Simulation summary

Q: What does HISS give for the $\mathrm{H_{i}}$–$\mathrm{Al_{Hf}}$ center in monoclinic HfO$_2$ (total spin moment of 1 μB in the +1 charge state and 0 μB in the 0 charge state) (remark: the same atoms are lower as another defect; the host also self-traps holes; such barriers missed their lab check, and real ones can be far lower)?
A: The classical capture barrier from the configuration-coordinate curves (hole capture at charge 0) is 0.03 eV and the Marcus capture barrier (hole capture at charge 0) is 0.03 eV.